Calculated properties

crystal, case, theory, remark, bond dissociation energy at 0 K [eV]
gas-phase dissociation CF3C≡CH → CF3 + C2H, "parent molecule: 3,3,3-trifluoropropyne", ωB97M-V//ωB97X-D3(BJ), not checked against measurements, 5.52
gas-phase dissociation GeH(NMe2) → GeH + NMe2, -, r²SCAN-D4//ωB97X-D3(BJ), not checked against measurements, 3.19
gas-phase dissociation Fe(CO)3(CNMe) → Fe(CO)3 + CNMe, CNMe: methyl isocyanide, B2GP-PLYP-D3(BJ)//ωB97X-D3(BJ), not checked against measurements; a ground state's spin is unsure; spin-contaminated, 1.45
the gas-phase dissociation PCl2(NHMe) → PCl2 + NHMe, -, PBE0-D3(BJ)//ωB97X-D3(BJ), not checked against measurements, 3.18
gas-phase TaF4(NCO) fragmenting into TaF3(NCO) and atomic fluorine, -, r²SCAN-D4//ωB97X-D3(BJ), not checked against measurements, 6.04
gas-phase dissociation InH(OMe) → In(OMe) + H, -, ωB97M-V//ωB97X-D3(BJ), not checked against measurements, 0.89
gas-phase AlFI2 fragmenting into AlI2 and atomic fluorine, -, CCSD(T)//ωB97X-D3(BJ), not checked against measurements, 6.51
gas-phase BOBr fragmenting into BBr and atomic oxygen, -, r²SCAN-D4//ωB97X-D3(BJ), not checked against measurements, 8.47
the gas-phase dissociation ZrCp2Me2 → ZrCpMe2 + Cp, -, r²SCAN-D4//ωB97X-D3(BJ), not checked against measurements, 4.12
PH2(CF3)(g) dissociating to PH2(g) and CF3(g), -, ωB97M-V//ωB97X-D3(BJ), not checked against measurements, 3.16
the gas-phase dissociation GaMe2(CF3) → GaMe2 + CF3, -, PBE0-D3(BJ)//ωB97X-D3(BJ), not checked against measurements, 3.11
gas-phase dissociation GaMe(OEt) → Ga(OEt) + CH3, -, r²SCAN-D4//ωB97X-D3(BJ), not checked against measurements, 0.91